First-principles data

According to optB88-vdW//r2SCAN+rVV10, the reaction Ru(PhEt)(Et-chd) → Ru(PhEt)* + Et-chd (Ru(PhEt)(Et-chd) = (1-ethyl-1,4-cyclohexadiene)(ethylbenzene)ruthenium) on w-CoO(0001) with a bridging OH density of 5.7 × 10¹⁴ cm⁻² (Co native oxide model) (1.40 nm² surface unit cell) (remark: not checked against measurements; this method nearly closes the oxide's gap) has a reaction energy (from the separated reactants to the adsorbed products) of -1.25 eV, a reaction energy (from the separated reactants to the separated products) of -0.38 eV, a reaction energy (from the separated reactants to the separated products, with the surface annealed) of -0.30 eV and a desorption energy of the gaseous product of 0.87 eV.
At the r2SCAN+rVV10 level, the reaction Ru(chd)(CO)3 → Ru(chd)(CO)2* + CO (Ru(chd)(CO)3 = tricarbonyl(1,3-cyclohexadiene)ruthenium) on amorphous WO3 with 4.1 × 10¹⁴ OH/cm² (model of W native oxide) (1.46 nm² surface unit cell) (remark: not checked against measurements; one patch of a glass that a learned potential made) shows a reaction energy (from the separated reactants to the adsorbed products) of 0.49 eV, a reaction energy (from the separated reactants to the separated products) of 0.75 eV and a desorption energy of the gaseous product of 0.26 eV.
According to rev-vdW-DF2//r2SCAN+rVV10, the reaction Si-H* + RuCp2 → Si-Ru(C5H5)* + CpH (RuCp2 = bis(cyclopentadienyl)ruthenium) on Si-H/NH-terminated β-Si3N4(0001) (6.0 and 6.0 nm⁻², respectively) (1.50 nm² surface unit cell) (remark: not checked against measurements) has a reaction energy (from the separated reactants to the adsorbed products) of 1.46 eV, a reaction energy (from the separated reactants to the separated products) of 1.91 eV and a desorption energy of the gaseous product of 0.44 eV.
At the rev-vdW-DF2//r2SCAN+rVV10 level, the reaction C4H7O* → C3H7* + CO* at a full inhibitor layer of butanal (bound by butanal → C4H7O* + ½ H2; 5.4 per nm²) on clean (111) surface of platinum (1.67 nm² surface unit cell) (remark: r2SCAN+rVV10 missed its lab check on layers' densities and losses; other bonds change too; the products may lie far above their lowest places; the reference surface relaxed to a lower form) shows a reaction energy (to the adsorbed products) of 0.13 eV.
According to r2SCAN+rVV10, the reaction F* + MoCl5 → Cl* + MoFCl4 on fluorine-terminated TiN(111) with fluorine on every site that the next nitrogen layer would occupy (0.93 nm² surface unit cell) (remark: not checked against measurements) has a reaction energy (from the separated reactants to the adsorbed products) of -1.29 eV, a reaction energy (from the separated reactants to the separated products) of -0.14 eV and a desorption energy of the gaseous product of 1.15 eV.
At the optB88-vdW//r2SCAN+rVV10 level, the reaction HfCl4 → HfCl3* + Cl* at a full inhibitor layer of 1,3-diisopropylimidazol-2-ylidene (bound by IiPr → IiPr*; 1.3 per nm²) on bare Cu(111) (1.48 nm² cell) (remark: not checked against measurements) shows a reaction energy (from the separated reactants to the adsorbed products) of -0.79 eV.
According to optB88-vdW//r2SCAN+rVV10, the reaction C8H11O2Si* + H2O → C8H12O3Si + H* at a full inhibitor layer of trimethoxy(phenyl)silane (bound by SiPh(OMe)3 + H* → SiC8H11O2* + CH4O; 2.5 per nm²) on non-crystalline HfO2 with 6.7 surface OH groups per square nanometer (1.19 nm² surface unit cell) (remark: r2SCAN+rVV10 missed its lab check on layers' densities and losses; one patch of a glass that a learned potential made) has a reaction energy (from the separated reactants to the adsorbed products) of 0.23 eV, a reaction energy (from the separated reactants to the separated products) of 1.51 eV and a desorption energy of the gaseous product of 1.28 eV.
According to r2SCAN+rVV10, the reaction Si-H* + Hf(MeCp)2Me(OMe) → Si-Hf(MeCp)2(OMe)* + CH4 (Hf(MeCp)2Me(OMe) = methoxo(methyl)bis(methylcyclopentadienyl)hafnium) on Si(100)-(2×1), with one NH2 and one H on each dimer, and every NH2 on the same side of the row (1.18 nm² cell) (remark: not checked against measurements) has a reaction energy (from the separated reactants to the separated products) of -0.70 eV and a reaction energy (from the separated reactants to the separated products, with the surface annealed) of -0.88 eV.